Simulation summary

When F⁻ attack on a TaO(OH)2-OTaO(OH)2 cluster representing Ta2O5 with Ta–O bond rupture in aqueous medium (2 further explicit waters, etchant at 1 mol/L, a path on which the metal first binds the new group) is calculated with ωB97M-V/C-PCM//B3LYP-D4 (remark: this method missed its lab check; in ωB97M-V/SMD it lies below a neighboring minimum, so is no barrier from that side; includes the metal's uptake of water; the metal may hold too few waters; forms with a further bridge, which can be much lower, were left out), the Gibbs energy of the second transition state relative to the separated reactants (Ta-O breaks, 25 °C) is -93.5 kJ/mol.

We ran rev-vdW-DF2 on an ordered monolayer of the amine C8H19N (R-NH2 → RNH2*, R = octyl) on bare tetragonal SrTiO3(001), SrO-ended (4.95 molecules per nm², 3 per cell) (remark: not checked against measurements) and found that its reaction energy per molecule (from the uncoated surface and the gas, negative if favourable) is -1.32 eV and its reaction energy per area (from the uncoated surface and the gas, negative if favourable) is -6.5 eV/nm².

We ran HSE on a La_Hf-C_O pair in monoclinic HfO2 in P21/c (charge +2, spin 1/2, on the O site with 3 Hf at a mean 2.08 Å, about C1 symmetry, nucleus: La with 7 O at 2.23 to 2.90 Å, part of the defect, 3.22 Å from the atom with the most spin) (remark: the isotropic part lacks core polarization) and found that its isotropic ¹³⁹La hyperfine coupling a is 12.1 MHz and its axial ¹³⁹La hyperfine coupling b (A∥ = a + 2b) is 4.58 MHz.

We ran RPBE on rescaled rev-vdW-DF2 geometries on Rh substituting for one Ta atom at a depth of 0.8 Å in Si-terminated TaSi2(10-12) (remark: the same calculation in rev-vdW-DF2 missed its lab check on pure metals) and found that its substitution energy (Rh taken from solid Rh, Ta returned to solid Ta) is -0.36 eV and its segregation energy (from the like site 4.2 Å deep, negative if this site is favored) is -1.21 eV.

When vacancy-assisted hafnium migration in TaC in Fm-3m (on Ta's site, paired with a vacancy of Ta) is calculated with r²SCAN (remark: this method missed its lab check), the activation energy of diffusion at a fixed vacancy concentration is 5.57 eV.

When the reaction Ni(tmeda)Cl2* → Ni(CH3N(CH2)CH2CH2N(CH3)CH3)Cl2* + H* on Ni/Si-terminated NiSi(111) precovered with 3.9 I per nm² (1.54 nm² cell, tmeda: tetramethylethylenediamine) is calculated with harmonic transition-state theory on r2SCAN+rVV10//rev-vdW-DF2 (remark: the same calculation in rev-vdW-DF2 missed its lab check on clean surfaces' barriers; the barrier may be too high, as the path starts above the reactants' lowest state; the barrier may be too low, as DFT didn't follow the whole path; any barrier to entering the layer is left out; may be too fast, as any rise to the separated fragments isn't counted; may be bound too weakly, as this method favours another spin), the log10 of the reaction probability per collision from the gas (300 °C, if the layer doesn't block it) is -9.4.

We ran rev-vdW-DF2 on the decomposition of adsorbed Al(CH3)3 to adsorbed Al(CH3)2 and CH3 over the rhodium (211) surface with 7.5 preadsorbed CH3 per square nanometer (1.07 nm² cell) (remark: this method missed its lab check on clean surfaces' barriers; the layer rearranges into a higher form than its reference, and a lower one may exist) and found that its energy of the transition state relative to the gas-phase reactant is 0.51 eV.

When a H_i-S_N pair in c-BN (charge 0, C3v symmetry, atom: the defect's H, with 1 B as neighbours) is calculated with r²SCAN, the on-site force constant (stiffest axis, with all other atoms held) is 30.3 eV/Å², the on-site force constant (middle axis, with all other atoms held) is 12.9 eV/Å², the on-site force constant (softest axis, with all other atoms held) is 12.8 eV/Å² and the harmonic zero-point energy with H less that with D is 117 meV.

We ran HSE06 on r2SCAN geometries on an O atom (bonded to 3 In and 1 Ga at 1.93 to 2.24 Å) in amorphous In-Ga oxide (In:Ga = 3:1) (defect-free, quenched sample 5) (remark: such values missed their lab check; a learned potential made the glass) and found that its quadrupole coupling C_Q of ¹⁷O is 2.52 MHz.

When a Ga atom (bonded to 5 O; 2.70 Å from the defect) at interstitial H (charge -1; as a hydroxyl; nearest metals Ga at 2.4 Å, Zn at 2.5 Å, Zn at 2.6 Å, Zn at 2.6 Å and Ga at 2.7 Å) in a-GaZnO (Ga:Zn = 2:1) is calculated with r²SCAN (remark: such values missed their lab check; a learned potential made the glass; metals trap two of the electrons; includes a lasting rearrangement of the glass), the quadrupole coupling C_Q of ⁷¹Ga is -10.0 MHz and the field-gradient asymmetry η is 0.59.

We ran ωB97M-V/SMD//B3LYP-D4 with 12 explicit outer waters on aqueous-phase [Ce(C2H3O3)(H2O)7]2+ (dodecahedral, doublet, ligand bound by 1 carboxyl O, protonated at alcohol O; ligand, in any protonation state: glycolate) and found that its total intrinsic atomic orbital charge on the outer waters is 0.55 e.

When an O atom (bonded to 2 In and 2 Zn; 2.95 Å from the defect) at an O vacancy (charge +2; the missing O was bonded to 2 In and 2 Zn; nearest metals Zn at 2.0 Å, In at 2.4 Å, Zn at 2.6 Å, In at 2.9 Å and Zn at 3.3 Å) in a-InZnO (In:Zn = 1:5) is calculated with r²SCAN (remark: not checked against measurements; a learned potential made the glass; without the cell's charged background, about 0.2 eV higher per unit of positive charge; with the core hole its sign may differ), the initial-state O 1s binding-energy shift (relative to its element's mean in the defect-free film) is 0.51 eV and the initial-state O 1s binding-energy shift (relative to the same atom without the defect) is 0.55 eV.

We ran LAK on r2SCAN geometries on an O atom (bonded to 3 In and 1 Zn; 2.66 Å from the defect) at an O vacancy holding one H (charge +1; as H on metal; the missing O was bonded to 1 In, 1 Ga and 2 Zn; nearest metals Ga at 1.8 Å, Zn at 2.2 Å, In at 2.5 Å, Zn at 2.9 Å and Ga at 3.2 Å) in amorphous indium gallium zinc oxide with an atomic ratio of In:Ga:Zn = 1:1:2 (remark: such values missed their lab check; a learned potential made the glass; the sign means little, as η is near 1) and found that its quadrupole coupling C_Q of ¹⁷O is 1.69 MHz.

We ran LDA on r2SCAN+rVV10 geometries on a shorted capacitor of tetragonal (P4mm) PbZr0.5Ti0.5O3 (001) between Ru(0001) electrodes (11 cation planes thick, ending in (Zr,Ti)O2, ordered alloy, hcp Ru strained to fit the film, abrupt single-domain model) (remark: the same calculation in r2SCAN+rVV10 missed its lab check; includes any change in the interface's bonding) and found that its change in the electron barrier on polarization switching (pointing away from the electrode minus toward it) is 0.26 eV.

We ran transition-state theory on HSE06-D3(BJ)//r2SCAN+rVV10 on the ligand transfer O* + MoF6 → O-MoF5* + F*, which hands F to a top In atom (originally bonded to 5 O) on bare bixbyite In2O3(111) surface (1.78 nm² cell) (remark: not checked against measurements; a higher saddle may lie on the way; the ligand ends on another atom) and found that its log10 of the rate constant of crossing the barrier in s⁻¹ (from the adsorbed state, 150 °C) is 11.1, its log10 of the rate constant of crossing the barrier in s⁻¹ (from the adsorbed state, 250 °C) is 11.6 and its log10 of the rate constant of crossing the barrier in s⁻¹ (from the adsorbed state, 350 °C) is 11.9.

We ran HSE on an Y_Hf-Al_Zr pair in ZrHfO4 in Pc (polar orthorhombic phase, Hf and Zr in alternate (001) planes, charge -1, spin 1/2, about C1 symmetry, nucleus: O with 1 Al at 2.00 Å, 1 Zr at 2.06 Å and 1 Hf at 2.17 Å, 2.47 Å from the atom with the most spin) (remark: this charge is never the stable one) and found that its isotropic ¹⁷O hyperfine coupling a is -22.4 MHz, its axial ¹⁷O hyperfine coupling b (A∥ = a + 2b) is -16.5 MHz, its quadrupole coupling eQVzz/h of ¹⁷O is -1.45 MHz, its field-gradient asymmetry η is 0.60, its net spin on the atom (in its Voronoi cell) is 0.096 electrons and its net s spin on the atom (in its PAW sphere) is 0.003 electrons.